Computed values

compound  space group  system  theory  remark  result
α-aluminum(III) oxide  R-3c, #167  defect pair of calcium substituting for aluminum and germanium substituting for aluminum, charge +1, spin 1/2, about C1 symmetry, nucleus: O with 4 Al at 1.84 to 1.98 Å, 2.8 Å from the atom with the most spin  PBEsol on HSE06 geometries  -  isotropic ¹⁷O hyperfine constant A_iso -2.09 MHz; uniaxial hyperfine constant b of the oxygen-17 nucleus (A∥ = a + 2b) -5.67 MHz; CQ(¹⁷O) 1.87 MHz; net spin within the atom's Voronoi cell 0.034 electrons
gold  Fm-3m, #225  solute Sc atoms  optB86b-vdW on r²SCAN geometries  the same calculation in r2SCAN missed its lab check on differences between solutes  Q_vac (equilibrium, from the most stable site) 1.55 eV
non-polar orthorhombic (Pbcn) ZrO2 with Sc on 3.12% of the cation sites and Cl on 1.56% of the anion sites  -  stress-free, one quasi-random Zr31ScO63Cl cell  GGA-PBEsol  not checked against measurements  ΔE relative to the polar Pca2_1 phase 101.6 meV per formula unit
aqueous cleavage of the Si-N bond of SiCl(OH)2-NHSiH3 (a cluster model of nitride with leftover Cl) by HF2⁻ with NH4⁺  -  3 further explicit waters, etchant at 1 mol/L, its parts already together, associative path  PBE0-D3(BJ)/SMD//B3LYP-D4  this method missed its lab check  G_rel of the product complex (25 °C, reference: infinitely separated reactants) -40.7 kJ mol⁻¹